1. I_ad on the Ni/Si-terminated (111) facet of NiSi: detailed balance with unit sticking on rev-vdW-DF2 (remark: this method missed its lab check on binding energies) log10 of the rate constant for desorption in s⁻¹ at 200 °C -15.4, log10 of the rate constant for desorption in s⁻¹ at 300 °C -10.3, log10 of the rate constant for desorption in s⁻¹ at 400 °C -6.7
2. Hf2Si2O5N2 (amorphous), reaction Si-N + HF → Si-F + H-N of one molecule with one Si-N bond, at one 1.68 Å bond picked as typical, with the attacked Si bonded to 3 O and 1 N, and the leaving N to 2 Si and 1 Hf at angles of 117° and 121° to the bond, in the product: r2SCAN+rVV10 (remark: a learned potential made the glass; other bonds change too; the molecule splits at another bond first) Si–N distance for the scissile bond (attacked to departing atom) 4.06 Å, separation between the Si under attack and the incoming molecule's F 1.62 Å, interatomic distance between the reacting molecule's F and the migrating H 3.36 Å, d(N_leaving–H_transferred) 1.02 Å
3. layered hexagonal (held flat) Al0.67Sc0.33N with O on 6.25% of anion sites and compensating vacancies on 2.08% of cation sites, no applied stress, one SQS realization with cell contents Al31Sc16N45O3: r2SCAN+rVV10 ECN(O) 3.6, average length of bonds to O 1.984 Å
4. aqueous-phase [Zn(NH3)2(OH)(H2O)2]+, trigonal-bipyramidal geometry, singlet state: ωB97M-V/SMD//B3LYP-D4 with no outer waters zinc–ammonia Wiberg bond order 0.18, Wiberg index W_Zn–OH 0.24, WBI_min(Zn–OH2) 0.06, max Wiberg BO for Zn–aqua bonds 0.07
5. extra O atom at an interstitial site in a stack of amorphous HfO2 between Ti3AlC(001) electrodes, electrode side of interface 1, 4.0 Å from the interface, 7.2×10¹³ /cm²: HSE06 hybrid DFT (remark: one site in one model; run without spin; only its sign was checked against measurements) Δφbn (positive if EWF rises) -0.01 eV
6. clean (100) surface of TiN, reaction Mo(NMe2)4 → Mo(NMe2)3* + NMe2* (Mo(NMe2)4 = tetrakis(dimethylamido)molybdenum), 1.16 nm² supercell: rev-vdW-DF2//r2SCAN+rVV10 (remark: r2SCAN+rVV10 missed its lab check on barriers; a higher saddle may lie on the way; a structure isn't fully relaxed; crowded by its periodic images; the path was followed in a higher electronic state) activation barrier relative to the adsorbed state 0.67 eV, ΔETS (vs. separated reactants) -1.83 eV
7. the reaction COOH* → CO* + OH* on Si-terminated hexagonal MoSi2(10-11): harmonic transition-state theory on RPBE//rev-vdW-DF2 (remark: the surface itself rearranges) log10 kf(200 °C) in s⁻¹ 3.1, log10 kf(300 °C) in s⁻¹ 4.9, log10 kf(400 °C) in s⁻¹ 6.1
8. 4H-SiC (space group P63mc), F on C's site next to interstitial O, 4H polytype, charge +1, on the C site with 4 Si at 1.89 Å, atom: F with 2 Si at 1.74 to 1.76 Å and 1 O at 2.07 Å, part of the defect: r2SCAN ΔSCF (remark: such values missed their lab check, which had only other elements) F 1s core-level shift with respect to F_C in the +1 charge state -0.05 eV, initial-state F 1s binding-energy shift with respect to the F_C defect with charge +1 -0.38 eV, final-state contribution to the F 1s core-level shift relative to F on the C site in charge state +1 0.33 eV